{"compound": "inverse Heusler Fe2CoSi", "space_group": "F-43m", "system": "(110)-oriented surface", "method": "DFT (PBEsol)", "work function [eV]": 4.95}
{"compound": "chalcopyrite MgSiP2", "method": "r2SCAN+rVV10", "magnetic moment per atom [μB per atom]": 0.00}
{"compound": "Ba3 O9 Ti2 Zr1", "space_group": "P63/mmc", "system": "(21-30)-oriented surface", "method": "DFT (r2SCAN)", "surface energy per unit area [J/m^2]": 1.32}
{"compound": "SrTmF5", "space_group": "C2/c", "method": "hybrid DFT (HSE06)", "remark": "4f levels left out", "calculated energy band gap [eV]": 9.60}
{"compound": "Al3 Fe1", "space_group": "P42/mnm", "method": "r2SCAN+rVV10", "mean atomic volume [Å³ per atom]": 15.2}
{"compound": "Cu4 La1 Si2", "space_group": "Cmmm", "system": "(041)-oriented surface", "method": "RPBE", "RPBE adsorption energy of N [eV]": -0.55}
{"compound": "B1 V1", "space_group": "R-3m", "method": "DFT (r2SCAN)", "D_calc [g/cm^3]": 5.37, "cohesive energy [eV atom⁻¹]": 6.04, "DOS at E_F [per eV per atom]": 0.372, "measured": "B1 V1 (CrB type, Cmcm): density 5.44 g/cm³ (pycnometry)"}
{"compound": "Bi3 F1 O14 Se5", "space_group": "P21", "system": "substitutional Sb on the Se site (Sb_{Se})", "method": "r2SCAN, against HSE06's band edges", "acceptor ionization energy ΔE_A from the valence band edge [eV]": 1.83, "distance of the deepest charge transition level from the closer band edge [eV]": 1.83}
{"compound": "As1 S3 Sb1", "space_group": "Pnma", "method": "r2SCAN+rVV10", "G-modulus [GPa]": 13, "Young's modulus (Y) [GPa]": 33}
{"compound": "RuCd3In8Sn4As16", "space_group": "I-4m2", "system": "(112) surface", "method": "r2SCAN+rVV10", "surface energy per unit area [J/m^2]": 0.85}
{"compound": "ZnV3O8", "space_group": "Iba2", "method": "r2SCAN+U", "remark": "the magnetic order is undecided", "max. atomic moment [Bohr magnetons]": 0.70, "saturation magnetisation μ_0M_s [T]": 0.08, "energy advantage of parallel spin alignment over the best alternative arrangement [meV per magnetic atom]": 0.0}
{"compound": "Al1 Pt1 Zr1", "space_group": "P-62m", "method": "DFT (r2SCAN)", "D_calc [g/cm^3]": 9.78, "energy above the convex hull of competing phases [meV atom⁻¹]": -74, "cohesive energy [eV atom⁻¹]": 6.13, "DOS at E_F [per eV per atom]": 0.64}